According to ωB97M-V/SMD//B3LYP-D4 with no outer waters, the [RuF(OH)(H₂O)₄]⁺ cation in water (octahedral, spin multiplicity 2) has a WBI(Ru–F) of 0.49, a Wiberg index for the ruthenium–hydroxide bond of 0.74, a smallest Ru–O(water) Wiberg bond index (WBI) of 0.26 and a highest WBI among the Ru–H2O bonds of 0.32.